Within LC-ωPBE-D3(BJ)/SMD//B3LYP-D4, the aqueous oxidation of the Si-Si bond of SiH2F-SiH3 (a cluster model of silicon) by HO2⁻ (3 further explicit waters, etchant at 1 mol/L, multistep oxidation) (remark: this method missed its lab check; the change with temperature is unreliable) is found to have a log10 of the Eyring rate per bond in s⁻¹ (80 °C, 1 mol/L of etchant) of 5.1.
the aqueous acid etch step on an oxidized Zr nitride surface (cluster Zr(OH)3-NH2, Zr-N bond hydrolyzed with H3O⁺) (3 additional explicit water molecules, 1 M etchant, hydrolysis) was studied in r2SCAN-D4/SMD//B3LYP-D4 (remark: this method missed its lab check; the change with temperature is unreliable; the metal has fewer neighbors than in many solids, so may react far more easily than its film; the metal may hold too few waters; ωB97M-V's barriers on metals are below measured ones), where its log10 of the Eyring rate per bond in s⁻¹ (80 °C, 1 mol/L of etchant) equals 5.5 and its log10 of the Eyring rate per bond in s⁻¹ (160 °C, 1 mol/L of etchant) equals 6.9.